{"compound": "WPt2", "space_group": "I4/mmm", "method": "r²SCAN", "mean Bader basin volume (W) [Å³]": 12.8, "mean Bader basin volume (Pt) [Å³]": 16.6}
{"compound": "Ca4Y3ScSe8", "space_group": "R-3m", "method": "r²SCAN", "mean Bader basin volume (Ca) [Å³]": 13.7, "mean Bader basin volume (Y) [Å³]": 16.0, "mean Bader basin volume (Sc) [Å³]": 12.6, "mean Bader basin volume (Se) [Å³]": 34.2}
{"compound": "BaGeSe3", "space_group": "P21/c", "method": "r2SCAN+rVV10", "mean Bader basin volume (Ba) [Å³]": 28.5, "mean Bader basin volume (Ge) [Å³]": 15.3, "mean Bader basin volume (Se) [Å³]": 34.8}
{"compound": "BaMgB12", "space_group": "Fm-3m", "method": "r²SCAN", "mean Bader basin volume (Ba) [Å³]": 21.1, "mean Bader basin volume (Mg) [Å³]": 7.3, "mean Bader basin volume (B) [Å³]": 9.9}
{"compound": "K2Hg3Ge2S8", "space_group": "Aea2", "method": "r2SCAN+rVV10", "mean Bader basin volume (K) [Å³]": 20.5, "mean Bader basin volume (Hg) [Å³]": 24.6, "mean Bader basin volume (Ge) [Å³]": 12.6, "mean Bader basin volume (S) [Å³]": 29.8}
{"compound": "HfZr6Zn2", "space_group": "P-1", "method": "r²SCAN", "mean Bader basin volume (Hf) [Å³]": 22.8, "mean Bader basin volume (Zr) [Å³]": 20.3, "mean Bader basin volume (Zn) [Å³]": 21.6}
{"compound": "MoSI", "space_group": "F-43m", "method": "r²SCAN", "mean Bader basin volume (Mo) [Å³]": 14.0, "mean Bader basin volume (S) [Å³]": 24.2, "mean Bader basin volume (I) [Å³]": 33.6}
{"compound": "C16H11CdIN2O", "space_group": "P-1", "method": "r2SCAN+rVV10", "mean Bader basin volume (N) [Å³]": 13.1, "mean Bader basin volume (H) [Å³]": 6.7, "mean Bader basin volume (Cd) [Å³]": 17.7, "mean Bader basin volume (C) [Å³]": 10.3, "mean Bader basin volume (O) [Å³]": 15.3, "mean Bader basin volume (I) [Å³]": 55.0}
{"compound": "Sr4Rh", "space_group": "Cmce", "method": "r2SCAN+rVV10", "mean Bader basin volume (Sr) [Å³]": 39.6, "mean Bader basin volume (Rh) [Å³]": 60.8}
{"compound": "Sr2SnIrO6", "space_group": "P21/c", "method": "r²SCAN", "mean Bader basin volume (Sr) [Å³]": 15.6, "mean Bader basin volume (Sn) [Å³]": 9.6, "mean Bader basin volume (Ir) [Å³]": 12.2, "mean Bader basin volume (O) [Å³]": 12.6}
{"compound": "SrLa2Ta2N6", "space_group": "I4/mmm", "method": "r²SCAN", "mean Bader basin volume (Sr) [Å³]": 16.4, "mean Bader basin volume (La) [Å³]": 19.5, "mean Bader basin volume (Ta) [Å³]": 11.5, "mean Bader basin volume (N) [Å³]": 15.2}
{"compound": "Bi2ZnO6", "space_group": "P-31m", "method": "r²SCAN", "mean Bader basin volume (Bi) [Å³]": 12.7, "mean Bader basin volume (Zn) [Å³]": 9.6, "mean Bader basin volume (O) [Å³]": 13.3}
{"compound": "Sc4Co2CuGa", "space_group": "R-3m", "method": "r²SCAN", "mean Bader basin volume (Sc) [Å³]": 11.3, "mean Bader basin volume (Co) [Å³]": 21.9, "mean Bader basin volume (Cu) [Å³]": 21.7, "mean Bader basin volume (Ga) [Å³]": 23.9}
{"compound": "C14H16O5", "space_group": "P-1", "method": "r2SCAN+rVV10", "mean Bader basin volume (C) [Å³]": 8.8, "mean Bader basin volume (H) [Å³]": 5.8, "mean Bader basin volume (O) [Å³]": 15.6}
{"compound": "KNd(SO4)2·H2O", "space_group": "P21/c", "method": "r²SCAN", "mean Bader basin volume (K) [Å³]": 20.2, "mean Bader basin volume (Nd) [Å³]": 15.8, "mean Bader basin volume (H) [Å³]": 2.1, "mean Bader basin volume (S) [Å³]": 3.5, "mean Bader basin volume (O) [Å³]": 15.8}
{"compound": "RhIr4", "space_group": "I4/m", "method": "r²SCAN", "mean Bader basin volume (Rh) [Å³]": 12.8, "mean Bader basin volume (Ir) [Å³]": 14.4}
{"compound": "YRhAg2", "space_group": "P4/mmm", "method": "r²SCAN", "mean Bader basin volume (Y) [Å³]": 13.8, "mean Bader basin volume (Rh) [Å³]": 21.1, "mean Bader basin volume (Ag) [Å³]": 19.1}
{"compound": "PbSe", "space_group": "P63/mmc", "method": "r2SCAN+rVV10", "mean Bader basin volume (Pb) [Å³]": 30.0, "mean Bader basin volume (Se) [Å³]": 38.4}
{"compound": "MnPdSi", "space_group": "Pnma", "method": "r²SCAN", "mean Bader basin volume (Mn) [Å³]": 11.5, "mean Bader basin volume (Pd) [Å³]": 17.4, "mean Bader basin volume (Si) [Å³]": 13.5}
{"compound": "Na3I2Br", "space_group": "Immm", "method": "r2SCAN+rVV10", "mean Bader basin volume (Na) [Å³]": 10.0, "mean Bader basin volume (I) [Å³]": 53.6, "mean Bader basin volume (Br) [Å³]": 45.1}
{"compound": "C16H20O3", "space_group": "P-1", "method": "r2SCAN+rVV10", "mean Bader basin volume (C) [Å³]": 9.4, "mean Bader basin volume (H) [Å³]": 6.4, "mean Bader basin volume (O) [Å³]": 15.4}
{"compound": "Y2Co17C", "space_group": "C2/m", "method": "r²SCAN", "mean Bader basin volume (Y) [Å³]": 13.9, "mean Bader basin volume (Co) [Å³]": 12.2, "mean Bader basin volume (C) [Å³]": 9.7}
{"compound": "C20H24Cd2Cl4N2O4", "space_group": "P-1", "method": "r2SCAN+rVV10", "mean Bader basin volume (N) [Å³]": 10.5, "mean Bader basin volume (H) [Å³]": 5.9, "mean Bader basin volume (Cd) [Å³]": 15.1, "mean Bader basin volume (C) [Å³]": 10.0, "mean Bader basin volume (O) [Å³]": 16.1, "mean Bader basin volume (Cl) [Å³]": 31.4}
{"compound": "Sc2Pd4GaSi", "space_group": "Amm2", "method": "r²SCAN", "mean Bader basin volume (Sc) [Å³]": 10.8, "mean Bader basin volume (Pd) [Å³]": 20.1, "mean Bader basin volume (Ga) [Å³]": 13.9, "mean Bader basin volume (Si) [Å³]": 13.2}
{"compound": "Li3SbO4", "space_group": "P2/c", "method": "r²SCAN", "mean Bader basin volume (Li) [Å³]": 3.0, "mean Bader basin volume (Sb) [Å³]": 8.9, "mean Bader basin volume (O) [Å³]": 14.4}
{"compound": "SrPdGa3", "space_group": "I4mm", "method": "r²SCAN", "mean Bader basin volume (Sr) [Å³]": 18.8, "mean Bader basin volume (Pd) [Å³]": 23.9, "mean Bader basin volume (Ga) [Å³]": 19.8}
{"compound": "ZrCu8In3", "space_group": "R3m", "method": "r²SCAN", "mean Bader basin volume (Zr) [Å³]": 14.4, "mean Bader basin volume (Cu) [Å³]": 13.3, "mean Bader basin volume (In) [Å³]": 18.2}
{"compound": "Cu2HgI2Cl2", "space_group": "P2", "method": "r2SCAN+rVV10", "mean Bader basin volume (Cu) [Å³]": 15.2, "mean Bader basin volume (Hg) [Å³]": 26.6, "mean Bader basin volume (I) [Å³]": 39.5, "mean Bader basin volume (Cl) [Å³]": 28.1}
{"compound": "BaLuCuS3", "space_group": "Cmcm", "method": "r²SCAN", "mean Bader basin volume (Ba) [Å³]": 25.6, "mean Bader basin volume (Lu) [Å³]": 13.5, "mean Bader basin volume (Cu) [Å³]": 13.0, "mean Bader basin volume (S) [Å³]": 27.4}
{"compound": "Pd2Hg5", "space_group": "P4/mbm", "method": "r²SCAN", "mean Bader basin volume (Pd) [Å³]": 17.3, "mean Bader basin volume (Hg) [Å³]": 21.5}
{"compound": "C6H11NO2", "space_group": "P21/c", "method": "r2SCAN+rVV10", "mean Bader basin volume (C) [Å³]": 7.5, "mean Bader basin volume (H) [Å³]": 5.6, "mean Bader basin volume (O) [Å³]": 16.9, "mean Bader basin volume (N) [Å³]": 13.1}
{"compound": "Sr2VN3", "space_group": "C2/c", "method": "r²SCAN", "mean Bader basin volume (Sr) [Å³]": 17.7, "mean Bader basin volume (V) [Å³]": 7.9, "mean Bader basin volume (N) [Å³]": 17.7}